Computed values

Task: estimate the HSE06 result for P on Ga's site in zinc-blende GaAs (F-43m) (charge +1, 1 unpaired electron) (remark: from a small supercell, whose images affect the defect strongly).
Answer: nearest-neighbor P–As distance 2.44 angstrom, radial force constant of the shortest P–As pair 4.6 eV/Å², P–As distance (2nd to 4th nearest As atoms) 2.45 angstrom and P–As stretching force constant for the 2nd to 4th nearest As atoms 3.0 eV/Å²